intermetallic YScHf2Ag2 (P-1, No. 2) by GGA-PBEsol => V/N 21.2 Å3/atom
In3ZnAsTe4 (P1, No. 1) by r2SCAN+D4 => formation energy from the elements -0.46 eV/atom
Ag2Ba2SeTeF2 (P4mm, No. 99) by r2SCAN+D3(BJ)-ATM => CBM effective mass 0.32 m₀
cadmium platinum hydride (CdPtH6) (R-3, No. 148) by r²SCAN => formation energy from the elements 0.04 eV/atom
GaTlF6 (R-3) by r2SCAN-L => formation energy from the elements -2.31 eV/atom
intermetallic ZrTiAg (P4/nmm, No. 129) by GGA-PBEsol => C33 153.9 GPa, C44 62.94 GPa, direction-averaged ωp 3.954 eV, Drude plasma frequency for light polarized in the basal plane 4.115 eV, c-axis Drude plasma frequency 3.611 eV, bulk resistivity × MFP, directional mean 12.98 10⁻¹⁶ Ω m²
tungsten molybdenum silicide (WMoSi2) (P4mm, No. 99) by HSE => formation energy from the elements -0.34 eV/atom
Zr2Co2Au (Immm) by EAM (force field) (remark: doubtful: it relaxed to a cell whose proportions differ from the given one's by over 8%) => V/N 17.1 Å3/atom
wurtzite InAs (P6_3mc, No. 186), -1.6% axial strain in the [0001] direction by vdW-DF2 => wavenumber of the lowest-lying optical phonon at the Brillouin zone centre (negative if imaginary) 36.28 cm-1
Sc2Pt4Cu2B (I4/mmm) by r²SCAN => formation energy from the elements -0.77 eV/atom
W3VSi2C6 (P3m1) by r²SCAN => V/N 11.8 Å3/atom
rubidium sodium indium iodide (Rb2NaInI4) (P2/m, No. 10) by LDA => V/N 40.1 Å3/atom